Computed values

* rhombohedral MnInGaS4 (manganese indium gallium sulfide) (space group R3m): r²SCAN+rVV10 elastic stiffness C11 93.5 GPa, elastic stiffness C12 41.8 GPa, elastic stiffness C13 27.8 GPa, elastic stiffness C33 63.3 GPa, elastic stiffness C44 15.6 GPa, elastic stiffness C14 -2.1 GPa
* orthorhombic N1 O2 Ti6 (space group Pnnm): r²SCAN elastic stiffness C44 137 GPa, elastic stiffness C55 115 GPa, elastic stiffness C66 127 GPa
* orthorhombic CrMnB3 (chromium manganese boride) (space group Cmcm): r²SCAN elastic stiffness C44 236 GPa, elastic stiffness C55 185 GPa, elastic stiffness C66 177 GPa
* AuSc6Se3S2 (space group C2/m): r²SCAN elastic stiffness C11 151 GPa, elastic stiffness C12 50.4 GPa, elastic stiffness C13 59.6 GPa, elastic stiffness C22 151 GPa, elastic stiffness C23 59.9 GPa, elastic stiffness C33 133 GPa
* cubic Fe7Ni intermetallic (space group Im-3m): r²SCAN elastic stiffness C11 282 GPa, elastic stiffness C12 148 GPa, elastic stiffness C44 111 GPa
* tetragonal Ni4In intermetallic (space group I4/m): r²SCAN elastic stiffness C16 -27.9 GPa
* tetragonal Sr3Zr2O7 (strontium zirconium oxide) (space group I4/mmm): r²SCAN elastic stiffness C11 290 GPa, elastic stiffness C12 59.7 GPa, elastic stiffness C13 76.3 GPa, elastic stiffness C33 260 GPa, elastic stiffness C44 67.2 GPa, elastic stiffness C66 67.0 GPa
* tetragonal V3Cr2Ru intermetallic (space group P4/mmm): r²SCAN elastic stiffness C11 353 GPa, elastic stiffness C12 78.4 GPa, elastic stiffness C13 77.2 GPa, elastic stiffness C33 375 GPa, elastic stiffness C44 70.4 GPa, elastic stiffness C66 79.5 GPa